Computed values

At the PBEsol at r2SCAN's lattice level, the V_N-H_i associate in GaN (Cs-symmetric defect, net charge 0) shows an average H–Ga bond length over 2 bonds to the defect H of 1.678 angstrom.
At the r2SCAN+rVV10 level, a gain peak (mostly the O-C stretch of CH3 bonded to O) in the infrared difference spectrum (after less before, reacting groups only, field normal to the surface, 20 cm-1 line width) of the step O-H* + Hf(OMe)4 → O-Hf(OMe)3* + MeOH on hydroxylated monoclinic HfO2(-111), with 2.3 terminal OH and 2.3 bridging OH per nm² (1.3 nm² cell) (remark: such values missed their lab check in r2SCAN+rVV10; the product may have lower forms) shows a harm. freq. of 1201 1/cm.
At the DFT (r2SCAN) level, O_i in a-In-Zn-O (In:Zn = 2:1) (site of a peroxide dumbbell at defect charge 0, one O lying 2.08 Å from Zn and 2.18 and 2.44 Å from two In, its partner 2.26 and 2.27 Å from two In) (remark: a learned potential made the glass; not checked against measurements, and a related check on crystals missed; the RPA puts such levels lower in energy; one site in one model; includes a lasting rearrangement of the glass) shows a (0/2−) level's depth below the conduction band minimum of 0.64 eV.
According to transition-state theory on rev-vdW-DF2//r2SCAN+rVV10 (no better than guessing on published processes), the initial uptake of tetraisopropoxohafnium after the inhibitor acetylacetone (enol) (100 Pa; a layer with a one-molecule gap in each cell wherever it stays) on bare W(110) surface relative to amorphous SiO2 with 4.1 OH nm⁻² (precursor supplied at 10 Pa) (remark: this method missed its lab check on sticking probabilities; first steps on ideal surfaces, not a film's selectivity; one patch of a glass that a learned potential made; the limits are for a further step that takes 1 s or no time; the slab has a lower form; this approach missed its lab check on selectivity; uptake on W(110) is rough) has a lower bound on log10(r_uptake on W(110) / r_uptake on SiO2) at 150 °C of -10.1, a lower bound on log10(r_uptake on W(110) / r_uptake on SiO2) at 250 °C of -12.5, a lower bound on log10(r_uptake on W(110) / r_uptake on SiO2) at 350 °C of -13.9, an upper estimate of log10 of the uptake rate on W(110) relative to SiO2 at 150 °C of -0.4, an upper estimate of log10 of the uptake rate on W(110) relative to SiO2 at 250 °C of -2.0 and an upper estimate of log10 of the uptake rate on W(110) relative to SiO2 at 350 °C of -3.1.
According to B3LYP-D4/C-PCM, the hydrolytic cleavage of the Ge-Ge bond of Ge(GeH3)2F-GeH3 in liquid water (cluster model for Ge) (extra explicit H2O: 3, medium: pure water, mechanism: direct with no adduct) (remark: this method missed its lab check; a lower path may exist; ωB97M-V's barriers for Ge and SiGe are far above those from measured etch rates) has a ΔG at 25 °C from the lower to the upper of the two points defining the ωB97M-V barrier of 158.6 kJ/mol.
According to transition-state theory on r2SCAN+rVV10, the reaction SiH3Me → SiH2Me* + H* (opening one of the surface's Si-Si bonds; SiH3Me = methylsilane) on Si(100)-(2×1):H with one H per dimer atom (cell footprint 1.18 nm², gas pressure set to 10 Pa) (remark: this method missed its lab check on sticking probabilities) has an activation energy of the reaction from the adsorbed state, from the local Arrhenius slope at 250 °C of 2.24 eV, a log10(ν / s⁻¹) of the reaction out of the adsorbed state at 250 °C of 12.9, a base-10 logarithm of the unimolecular rate constant from the adsorbed state in s⁻¹ at 250 °C of -8.6, a log10 of the rate constant of the reverse reaction in s⁻¹ at 250 °C of -8.3 and a log10 of the reactive sticking probability at 250 °C of -22.4.
At the DD-RSH-CAM level, the Ge_B defect in Al7BN8 (space group Cm) (ordered alloy) shows a Ge–N nearest-neighbour bond length for charge +1 of 1.87 angstrom, a germanium displacement from the lattice site in the +1 charge state of 0.05 angstrom, a Ge–N nearest-neighbour bond length for charge -1 of 1.96 angstrom and a germanium displacement from the lattice site in the -1 charge state of 0.10 angstrom.
According to transition-state theory on optB88-vdW//r2SCAN+rVV10, MoCl5 adsorbed on a full inhibitor layer of trimethoxy(propyl)silane (bound by Si(nPr)(OMe)3 → SiC6H15O3* + ½ H2; 1.9 per nm²) on bare Ru(0001) (1.57 nm² cell) (remark: not checked against measurements; its electronic state is in doubt; the inhibitors move aside, over an unknown barrier; with estimated vibrations) has an Arrhenius parameter Ea of molecular desorption at 400 °C of 3.63 eV, a log10 of the first-order rate constant for molecular desorption in s⁻¹ at 250 °C of -16.4, a log10 of the first-order rate constant for molecular desorption in s⁻¹ at 400 °C of -8.6 and a log10 of the first-order rate constant for molecular desorption in s⁻¹ at 550 °C of -3.6.
At the HSE06-D3(BJ)//r2SCAN+rVV10 level, the reaction O-[C3H9Si]* + Ru(EtCp)2 → O-Ru(EtCp)* + [C3H9Si]EtCp (Ru(EtCp)2 = bis(ethylcyclopentadienyl)ruthenium) at a full inhibitor layer of hexamethyldisilazane (bound by SiMe3(NHSiMe3) + H* → SiC3H9* + SiC3H11N; 2.8 per nm²), less one molecule per cell, on amorphous SiO2 with 4.1 OH/nm² (in-plane cell area 1.45 nm²) (remark: not checked against measurements; one patch of a glass that a learned potential made; the slab has a lower form) shows a final-state energy with products adsorbed, relative to reactants at infinite separation of 2.95 eV.
At the ωB97M-V/SMD//B3LYP-D4 with 12 explicit outer waters level, [SiO2(C2H3O2)(OH)]²⁻(aq) (tetrahedral, singlet, ligand bound by 1 carboxyl O; ligand, in any protonation state: acetate) shows a total intrinsic atomic orbital (IAO) charge on the outer waters of -0.71 e.
According to DFT (r2SCAN), titanium replacing iridium at the intrinsic stacking fault on the (111) plane in Ir (space group Fm-3m) (remark: not checked against measurements) has a segregation energy at the site closest to the fault plane (negative = bound) of -0.338 eV.
According to r2SCAN-D4/SMD//B3LYP-D4, the aqueous reaction C8H24O4Si4 (SMILES C[Si]1(C)O[Si](C)(C)O[Si](C)(C)O[Si](C)(C)O1) + H2O → Si(OH)(CH3)2(OSi(CH3)2(OSi(CH3)2(OSi(OH)(CH3)2))) (1 M undissociated species in pure water, implicit solvent only) (remark: checked against only a few measurements) has a reaction free energy at 25 °C of 27.6 kJ/mol.